With r²SCAN, we obtain for O at the Σ17 (530)[001] STGB in bcc W (most stable interstitial site, one solute atom per 0.88 nm²) (remark: this method missed its lab check) a solute binding energy relative to an interstitial site in bulk W, negative if bound of -2.97 eV.